Simulation summary

With PBE+D3(BJ), we obtain for monoclinic ReMoS<sub>2</sub>Se<sub>2</sub> in Cm an average interlayer spacing of 6.202 angstrom.

With PBE, we obtain for the (001) surface of rock-salt TaC in Fm-3m (4.5 Å film) a surface energy γ of 1.74 J/m^2. Measurements on TaC (phase not stated) find a mean surface energy of 1.29 J/m² (1373 K).